First-principles data

Q: What does PET-OMat-S (machine-learned potential) give for Zr3FeZn2 (space group No. 123)?
A: The lowest optical phonon at the zone centre (negative if imaginary) is 64.89 cm⁻¹.

Q: What does PBEsol give for Sn3Ge2C (space group No. 119) (+1% [001] uniaxial strain)?
A: The lowest optical phonon at the zone centre (negative if imaginary) is 44.16 cm⁻¹.

Task: estimate the r2SCAN result for LiNbO3-type ZnTiO3 (biaxial ε_∥ = -1.5%, (0001) plane).
Answer: lowest optical phonon at the zone centre (negative if imaginary) 134.0 cm⁻¹, mean electronic relative permittivity 5.500, long-wavelength refractive index (mean over directions) 2.345 and birefringence (extraordinary less ordinary index) -0.111

Task: estimate the PBEsol result for HgZnTe2 (space group No. 115).
Answer: lowest optical phonon at the zone centre (negative if imaginary) 19.67 cm⁻¹

Task: estimate the r2SCAN result for gamma′-Co4N (-2% [111] uniaxial strain).
Answer: lowest optical phonon at the zone centre (negative if imaginary) 126.3 cm⁻¹

Task: estimate the PBEsol result for In2GaNSb2 (space group No. 156).
Answer: lowest optical phonon at the zone centre (negative if imaginary) 30.00 cm⁻¹

Task: estimate the HSE06 result for Zr3SiO (space group No. 63).
Answer: lowest optical phonon at the zone centre (negative if imaginary) 130.6 cm⁻¹

Task: estimate the r2SCAN result for GdOF (space group No. 129).
Answer: lowest optical phonon at the zone centre (negative if imaginary) 91.61 cm⁻¹